Computed values

At the PBEsol level, a two-dimensional crystal of AgCrP2Se6 (+3.6% uniaxial strain in its plane, at right angles to a shortest lattice vector) shows a conduction band minimum below the vacuum level of 4.55 eV.

According to HSE06, a two-dimensional crystal of ordered Cd0.5Zn0.5I2 has a conduction band minimum below the vacuum level of 3.56 eV.

At the PBE level, a sheet of Mo4S6TeSe (+3% biaxial strain in its plane) (remark: doubtful) shows a conduction band minimum below the vacuum level of 4.72 eV.

At the r²SCAN+rVV10 level, a sheet of BiSb3Se6 shows a conduction band minimum below the vacuum level of 4.85 eV.

According to PBE, a two-dimensional crystal of S3Sb2 has a conduction band minimum below the vacuum level of 5.20 eV.

At the PBEsol level, a sheet of BiSbSeTe2 (+1% biaxial strain in its plane) (remark: doubtful) shows a conduction band minimum below the vacuum level of 4.41 eV.

At the PBE level, a two-dimensional crystal of BiSSbTe2 (+4.5% biaxial strain in its plane) (remark: doubtful) shows a conduction band minimum below the vacuum level of 4.99 eV.

According to HSE06@PBE, a two-dimensional crystal of ordered Ge0.25Sn0.75O has a conduction band minimum below the vacuum level of 2.39 eV.

At the PBEsol+D3(BJ) level, a sheet of GaTe (+3% uniaxial strain in its plane, at right angles to a shortest lattice vector) shows a conduction band minimum below the vacuum level of 3.71 eV.

At the revPBE level, a two-dimensional crystal of S4SnTi (+3% biaxial strain in its plane) shows a conduction band minimum below the vacuum level of 6.24 eV.

According to r2SCAN, a two-dimensional crystal of Cl3Y has a conduction band minimum below the vacuum level of 3.17 eV.

At the PBE+D3(BJ) level, a two-dimensional crystal of Cd2ISb (remark: doubtful) shows a conduction band minimum below the vacuum level of 3.94 eV.